formula; system; functional; remark; result
H interstitial near SiO2 on polar-face 4H-SiC; 1.2 Å into the amorphous SiO2 from interface 1, the Si face, (0001), of 4H-SiC against SiO2, bonded to 1 C at charge +2, bonded to 1 Si at charge -1; HISS; "one site in one model; includes a wider rearrangement of the stack; the same calculation in HSE06 missed its lab check"; "defect effective U parameter centered on charge state +1 1.92 eV; defect effective U parameter centered on charge state 0 1.30 eV"
cuprite (dicopper oxide); nitrogen-for-oxygen substitution, μi = μi(pure element) for every species; r²SCAN with HSE06 band edges; not checked against measurements; "defect formation energy at mid-gap 2.75 eV; defect charge state q (EF at midgap) -1 e"
clean Mo(110); "reaction Mo(CO)6 → Mo(CO)5* + CO* at a full inhibitor layer of pivalic acid (bound by tBuCOOH → C5H9O* + O* + ½ H2; 2.6 per nm²), less one molecule per cell,, simulation cell cross-section 1.54 nm²"; r²SCAN+rVV10; not checked against measurements; "ΔE‡ relative to the separated reactants -3.10 eV; ΔETS = ETS(with inhibitor) − ETS(without inhibitor), best site on each surface 2.21 eV; ΔE, separated reactants → adsorbed products -4.02 eV"
amorphous In2O3 (a-In2O3); "O atom (of a hydroxyl; neighbours In at 2.23 Å (which has 6 O), In at 2.26 Å (6 O), In at 2.29 Å (6 O); H at 0.973 Å; 0.97 Å from the defect) at interstitial H (charge -1; as a hydroxyl; nearest metals In at 2.7 Å, In at 2.9 Å, In at 2.9 Å, In at 3.0 Å and In at 3.2 Å)"; LAK on r²SCAN geometries; "such values missed their lab check; a learned potential made the glass; the structure isn't a minimum in HSE06; it may ionize in a larger cell; metals trap two of the electrons, and in HSE06 such forms are almost never as stable as charge +1; includes a lasting rearrangement of the glass"; "¹⁷O C_Q -5.88 MHz; asymmetry parameter of the nuclear quadrupole interaction 0.05"
wz-AlN:Ca,Hf with 8.33% Ca and 8.33% Hf as percentages of all cation sites; (0001) film, +2% epitaxial strain, one Al40Ca4Hf4N48 SQS supercell; LDA; not checked against measurements; "unit-cell dimension a 3.249 Å; lattice constant c 4.905 Å"
W(CO)(NH3)⁻ formation through loss of neutral CO in DEA to gaseous W(CO)2(NH3); -; PBE0-D3(BJ)//ωB97X-D3(BJ); not checked against measurements; reaction threshold energy from thermochemistry at 0 K 1.79 eV
polar orthorhombic (Pca21) ZrO2 with Gd on 6.25% of the cation sites and compensating vacancies on 1.56% of the O sites; (111) film, -2% biaxial strain, Zr30Gd2O63 SQS cell, homogeneous polarization switching via Pbcm with O crossing the cation planes; r²SCAN+rVV10; "not checked against measurements; the polar phase is strongly distorted"; "activation barrier for ferroelectric switching 140.7 meV per formula unit; energy of the switched state referenced to the as-built state, dopants staying on the same sites 33.9 meV per formula unit; Psp (half the switching charge along c) 74.8 μC cm⁻²; Ps (⊥ film plane) 44.5 μC cm⁻²"
CH3CHCH adsorbed on Mo/Si-terminated tetragonal MoSi2(110); -; RPBE//rev-vdW-DF2; the same calculation in rev-vdW-DF2 missed its lab check; energy of formation from CH4(g) and H2(g) 3.07 eV